GdIn31As32 (space group P-43m) by HSE06 -> calculated band gap 0.54 eV
InCsF3 (space group Fm-3m) by HSE06 -> calculated smallest valence-to-conduction band separation at the same k-point 4.26 eV, calculated band-gap energy (incl. SOC) 3.86 eV
ordered CuNbSe1.5S0.5 (space group P21/m) by r2SCAN+rVV10 -> E_f -0.71 eV/atom
GeNb2Mo2S8 (space group P21/c) by r2SCAN+rVV10 -> cell volume per atom 19.1 Å^3/atom